First-principles data

| Crystal | Space group | System | Theory | Remark | Result | experiment |
|---|---|---|---|---|---|---|
| PtGeTe | Pca21 | - | r²SCAN's bands fitted to HSE06's (with spin-orbit coupling) | - | signed HSE06+SOC energy gap of the underlying bands (negative = overlap) 0.32 eV | - |
| BaRhGeH | P4/nmm | - | DFT-r2SCAN | - | net magnetic moment μ 0.00 μB per atom | - |
| Sc$_{4}$Hf$_{2}$Tc$_{3}$Al$_{3}$ | P$\bar{3}$m1 | - | DFT-r2SCAN | - | shear modulus 54 GPa; modulus of elasticity 143 GPa | - |
| Sr2Br3F13 | P-1 | (11-2) surface | DFT-r2SCAN | - | ionization energy 7.88 eV | - |
| CaHgTi2O6 | I-42m | - | DFT-r2SCAN | - | net magnetic moment μ 0.00 μB per atom | - |
| Nb$_{2}$Mo$_{4}$O$_{17}$ | P$\bar{1}$ | - | r²SCAN, of the electrons alone, at long wavelengths | - | RI 2.243; birefringence 0.341 | - |
| ordered Sr$_{3.5}$Ca$_{0.5}$Ta$_{3}$VO$_{12}$ | R32 | - | DFT-r2SCAN | - | ΔH$_{f}$ -3.18 eV atom⁻¹ | - |
| Cd$_{2}$AsI | I$\bar{4}$2d | - | DFT-PBEsol | - | shear modulus 10 GPa; modulus of elasticity 28 GPa | - |
| PbVO$_{3}$ | Pnma | - | r²SCAN+U | - | shear modulus 22 GPa; modulus of elasticity 54 GPa | - |
| CuMoO2 | R-3m | temperature: 300 | Boltzmann equation in r²SCAN+U | - | mean phonon Γ/ω (r2SCAN+U, 300 K) 0.7 %; wave-like tunneling fraction of the lattice thermal conductivity at room temperature from the Boltzmann transport equation with r2SCAN+U 0.34 % | - |
| Pd$_{5}$Au$_{2}$In$_{2}$ | Cmcm | - | DFT-r2SCAN | - | ΔH$_{f}$ -0.42 eV atom⁻¹ | - |
| hexachlorobenzene (C$_{6}$Cl$_{6}$) | - | - | HSE06+D3 | - | net magnetic moment μ 0.00 μB per atom | - |
| Zr$_{4}$B$_{2}$C$_{2}$O | P$\bar{3}$m1 | - | DFT-r2SCAN | - | ρ(300 K) 13.8 μΩ·cm | - |
| BePtS$_{2}$ | P4$_{2}$/mmc | - | DFT-r2SCAN | - | shear modulus 43 GPa; modulus of elasticity 114 GPa | - |
| K$_{2}$PrSbS$_{4}$ | P2$_{1}$ | - | r²SCAN+rVV10 | 4f moments left out | net magnetic moment μ 0.00 μB per atom | - |
| SrCN$_{2}$ (strontium cyanamide) | Pnma | - | r²SCAN+rVV10 | - | ΔH$_{f}$ -1.01 eV atom⁻¹ | SrCN2 (phase not stated): formation enthalpy -0.786 eV/atom (298 K) |